Simulation summary

[HSE06 at r²SCAN's lattice] hexagonal La2O3 (P-3m1), N on O's site next to Zr on La's site, charge 0, at a 4-fold site of O, C3v symmetry: d(N–Zr) at the defect = 1.952 angstrom